Calculated properties

K3TaS4 in #217 (start: r²SCAN) was studied in GW (G0W0@r2SCAN), where its calculated band-gap energy equals 4.5 eV.

Within HSE06, PtIn2Cl6 in #225 is found to have a calculated band-gap energy of 1.7 eV.

Within PBE, PrIr2O6 in #162 (remark: 4f levels left out) is found to have a calculated band-gap energy of 0.2 eV.

Li3Ge in P63/mmc was studied in PBE, where its calculated band-gap energy equals 0.0 eV.

ScMoB3 in I41/amd was studied in r²SCAN, where its calculated band-gap energy equals 0.0 eV.

Within r2SCAN+rVV10, Cs3AuO2 in #72 is found to have a calculated band-gap energy of 1.9 eV.

Within HSEsol, Na3Tm5Ag2Te10 in C2/m (remark: 4f levels left out) is found to have a calculated band-gap energy of 1.6 eV.

gamma-ZrH in P42/mmc was studied in r²SCAN, where its calculated band-gap energy equals 0.0 eV.

TlAcTe2 in #225 was studied in HSE06, where its calculated band-gap energy equals 1.1 eV.

PdBrCl in #14 (start: HSE06) was studied in G0W0@HSE06 with spin-orbit coupling, where its calculated band-gap energy equals 2.6 eV.

LaScOSe2 in #11 was studied in DD-r2SCANH with spin-orbit coupling, where its calculated band-gap energy equals 2.6 eV.

CsHgSb in #187 was studied in HSE06, where its calculated band-gap energy equals 0.0 eV.